hydroxylated alpha-phase Al$_2$O$_3$ (0001) with 15.3 × 10¹⁴ bridging OH groups per cm², surface Al atom (bonded to 5 O; 1.4 Å below the adsorbate-free surface's top heavy atom) beside the adsorbed product of the step O-MoF5* + H2O → O-MoF4(OH)* + HF (earlier: MoF6 binds at O-H and loses F as HF), coverage = 0.73/nm2
functional: r2SCAN+rVV10
remark: the product may have lower forms
shortest bond length Al-O: 1.79 Å
longest bond length Al-O: 1.92 Å